Calculated properties

formula	case	method	result
gaseous OsF2⁻	quartet, anion of: osmium difluoride	ωB97X-D3(BJ)	q_Hirshfeld(Os) -0.28 e; q_Hirshfeld per F atom -0.36 e; Hirshfeld spin on Os 2.73; Hirshfeld spin population ρ_spin of each F 0.13
gaseous OsO3F	name: fluorotrioxoosmium	ωB97X-D3(BJ)	q_Hirshfeld(Os) 0.89 e; least positive oxygen partial atomic charge (Hirshfeld) -0.24 e; highest q_Hirshfeld among the O atoms -0.23 e; q_Hirshfeld(F) -0.19 e; Hirshfeld spin on Os 0.49; lowest Hirshfeld spin population on a single O atom 0.01
gaseous OsI2⁺	sextet, cation of: osmium diiodide	ωB97X-D3(BJ)	q_Hirshfeld(Os) 0.57 e; q_Hirshfeld per I atom 0.22 e; Hirshfeld spin on Os 3.79; Hirshfeld spin population ρ_spin of each I 0.60
gaseous OsCl⁻	quintet, anion of: osmium monochloride	ωB97X-D3(BJ)	q_Hirshfeld(Os) -0.56 e; q_Hirshfeld(Cl) -0.44 e; Hirshfeld spin on Os 3.78; Hirshfeld spin on Cl 0.22
gaseous OsS3	name: osmium trisulfide	ωB97X-D3(BJ)	q_Hirshfeld(Os) 0.17 e; q_Hirshfeld per S atom -0.06 e
gaseous OsOF2⁻	doublet, anion of: difluorooxoosmium	ωB97X-D3(BJ)	q_Hirshfeld(Os) 0.06 e; q_Hirshfeld(O) -0.37 e; q_Hirshfeld per F atom -0.35 e; Hirshfeld spin on Os 0.83; Hirshfeld spin on O 0.03; Hirshfeld spin population ρ_spin of each F 0.07
gaseous OsF6	name: osmium hexafluoride	ωB97X-D3(BJ)	q_Hirshfeld(Os) 0.88 e; q_Hirshfeld per F atom -0.14 e; Hirshfeld spin on Os 1.37; Hirshfeld spin population ρ_spin of each F 0.10
gaseous Os(OH)	name: hydroxoosmium	ωB97X-D3(BJ)	q_Hirshfeld(Os) 0.10 e; Hirshfeld charge on the OH ligand -0.10 e; Hirshfeld spin on Os 2.81; Hirshfeld spin population on the hydroxo ligand 0.19
gaseous OsOCl	name: chlorooxoosmium	ωB97X-D3(BJ)	q_Hirshfeld(Os) 0.31 e; q_Hirshfeld(O) -0.19 e; q_Hirshfeld(Cl) -0.12 e; Hirshfeld spin on Os 0.90; Hirshfeld spin on O 0.08; Hirshfeld spin on Cl 0.02
gaseous OsO3F2⁻	doublet, anion of: difluorotrioxoosmium	ωB97X-D3(BJ)	q_Hirshfeld(Os) 0.70 e; least positive oxygen partial atomic charge (Hirshfeld) -0.36 e; highest q_Hirshfeld among the O atoms -0.33 e; q_Hirshfeld per F atom -0.33 e; Hirshfeld spin on Os 0.49; lowest Hirshfeld spin population on a single O atom -0.15